According to DFT-PBEsol, hexagonal Y<sub>2</sub>InGaS<sub>6</sub> (P-6m2) has an orientationally averaged effective hole mass (harmonic average) of 0.611 m0. According to DFT-PBE, Ta3NbO10 (Pm) (at 15 GPa) has an orientationally averaged effective hole mass (harmonic average) of 1.829 m0. According to DFT (LDA), monoclinic WSSe (Cm) ((100)-plane biaxial strain: +1.6%) has an orientationally averaged effective hole mass (harmonic average) of 0.666 m0. According to DFT-PBEsol, orthorhombic Ta<sub>2</sub>O<sub>5</sub> (tantala) (Pmm2) (-0.5% strain applied along the [001] axis) has an orientationally averaged effective hole mass (harmonic average) of 1.850 m0, an E<sub>strained</sub> − E<sub>unstrained</sub> of 0.345 meV atom⁻¹ and a stress along the uniaxial loading direction (positive for tension) of -1.628 GPa. According to DFT-PBE, trigonal ordered Cd<sub>0.25</sub>Zn<sub>0.75</sub>S (P3m1) (+2.4% uniaxial deformation along [1-100], cell otherwise fixed) has an orientationally averaged effective hole mass (harmonic average) of 0.477 m0. At the DFT-r2SCAN level, monoclinic ScIn<sub>2</sub>BN<sub>4</sub> (C2/m) (remark: doubtful) shows an orientationally averaged effective hole mass (harmonic average) of 0.685 m0. According to r2SCAN+rVV10, rhombohedral Sn<sub>2</sub>SeO<sub>3</sub> (R-3m) (remark: doubtful) has an orientationally averaged effective hole mass (harmonic average) of 2.121 m0. At the GLLB-SC level, rhombohedral Al<sub>2</sub>O<sub>3</sub> (aluminum oxide) (R3m) (+2.4% strain applied along the [0001] axis) shows an orientationally averaged effective hole mass (harmonic average) of 0.919 m0. According to DFT-PBEsol, rutile zinc difluoride (-3% strain applied along the [001] axis) (remark: doubtful) has an orientationally averaged effective hole mass (harmonic average) of 1.652 m0. According to rev-vdW-DF2, hexagonal MoSeTe (P6<sub>3</sub>mc) has an orientationally averaged effective hole mass (harmonic average) of 1.044 m0, a VRH shear modulus G of 29.62 GPa, a VRH-averaged elastic modulus E of 72.68 GPa, an elastic stiffness c11 of 142.8 GPa and an elastic stiffness c12 of 36.44 GPa. According to DFT-r2SCAN, trigonal LaYSc<sub>2</sub>O<sub>6</sub> (P-3m1) has an orientationally averaged effective hole mass (harmonic average) of 1.582 m0. At the LDA (VWN) level, O3-NaCoO2 (R-3m) (at 15 GPa) shows an orientationally averaged effective hole mass (harmonic average) of 3.494 m0. According to DFT-PBE, Zn2InGaAl2O8 (#6) (remark: doubtful) has an orientationally averaged effective hole mass (harmonic average) of 1.843 m0. According to vdW-DF-C09, orthorhombic GaSBr (Pmmn) (remark: doubtful) has an orientationally averaged effective hole mass (harmonic average) of 0.665 m0. According to DFT-r2SCAN, tetragonal CuAuRe<sub>2</sub>O<sub>8</sub> (I-4) (remark: doubtful) has an orientationally averaged effective hole mass (harmonic average) of 3.869 m0. According to mBJ, tetragonal Na<sub>3</sub>TaO<sub>8</sub> (I-42m) (remark: doubtful) has an orientationally averaged effective hole mass (harmonic average) of 7.672 m0. At the DFT-PBEsol level, orthorhombic ordered W<sub>0.75</sub>Mo<sub>0.25</sub>Se<sub>2</sub> (Pmm2) (under an applied pressure of 3 GPa) shows an orientationally averaged effective hole mass (harmonic average) of 0.755 m0. At the DFT-PBE level, Bi3Sb3Te4Se2 (P3m1) (remark: doubtful: the gap is so narrow that the bands may be inverted) shows an orientationally averaged effective hole mass (harmonic average) of 0.092 m0. According to DFT-PBE, thortveitite-type indium disilicate ((100)-plane biaxial strain: +1.5%) (remark: doubtful) has an orientationally averaged effective hole mass (harmonic average) of 2.126 m0. According to DFT-PBEsol, tetragonal ordered Hf<sub>0.5</sub>Ti<sub>0.5</sub>O<sub>2</sub> (I-4m2) ((001)-plane biaxial strain: -2.4%) has an orientationally averaged effective hole mass (harmonic average) of 3.323 m0, an E<sub>strained</sub> − E<sub>unstrained</sub> of 13.08 meV atom⁻¹ and an average in-plane normal stress (+ tensile, − compressive) of -6.693 GPa. At the r2SCAN+rVV10 level, monoclinic ordered MnS<sub>0.5</sub>Te<sub>0.5</sub> (Pm) shows an orientationally averaged effective hole mass (harmonic average) of 0.892 m0 and a maximum site-projected spin moment of 4.081 μB. At the DFT-PBE level, monoclinic Al<sub>3</sub>P<sub>2</sub>As (Cc) shows an orientationally averaged effective hole mass (harmonic average) of 0.316 m0. At the PBE+D3 level, InAlN2 (R3m) (-1.6% uniaxial strain along [0001]) shows an orientationally averaged effective hole mass (harmonic average) of 0.348 m0, an E<sub>strained</sub> − E<sub>unstrained</sub> of 3.154 meV atom⁻¹ and a stress along the uniaxial loading direction (positive for tension) of -4.765 GPa. At the DFT-r2SCAN level, BaSrHf2O6 (Fm-3m) (remark: doubtful) shows an orientationally averaged effective hole mass (harmonic average) of 1.240 m0. At the DFT-PBEsol level, 21R-SiC (R3m) (+1.5% uniaxial strain along [1-100], other dimensions held) shows an orientationally averaged effective hole mass (harmonic average) of 0.567 m0, an E<sub>strained</sub> − E<sub>unstrained</sub> of 3.475 meV atom⁻¹ and a stress along the uniaxial loading direction (positive for tension) of 7.193 GPa. Experiment gives unstrained SiC (α, P63mc) a hole mass of 1 m_e (weighted average). At the DFT-PBE level, Cu2ScAlO4 (P-3m1) (remark: doubtful) shows an orientationally averaged effective hole mass (harmonic average) of 1.377 m0. According to DFT-PBE, Sc8InGaN10 (P-1) has an orientationally averaged effective hole mass (harmonic average) of 0.480 m0. According to GLLB-SC, tetragonal CsPb<sub>2</sub>Cl<sub>5</sub> (I4/mcm) (under an applied pressure of 3 GPa) has an orientationally averaged effective hole mass (harmonic average) of 1.603 m0. According to DFT (LDA), monoclinic lanthanum tantalate (+1% strain applied along the [010] axis) has an orientationally averaged effective hole mass (harmonic average) of 1.819 m0, an E<sub>strained</sub> − E<sub>unstrained</sub> of 0.789 meV atom⁻¹ and a stress along the uniaxial loading direction (positive for tension) of 2.066 GPa. According to PBE+D3(BJ), In4TeSeS2 (P3m1) (remark: doubtful: the gap is so narrow that the bands may be inverted) has an orientationally averaged effective hole mass (harmonic average) of 0.447 m0. According to rVV10, monoclinic WMo<sub>3</sub>S<sub>3</sub>Te<sub>5</sub> (Cm) (+1.2% shear deformation between [010] and [001]) has an orientationally averaged effective hole mass (harmonic average) of 1.917 m0, an E<sub>strained</sub> − E<sub>unstrained</sub> of 0.570 meV atom⁻¹ and a shear component of the stress tensor of 0.644 GPa. At the WC level, niningerite (magnesium sulphide) ((001)-plane biaxial strain: -1%) shows an orientationally averaged effective hole mass (harmonic average) of 0.489 m0.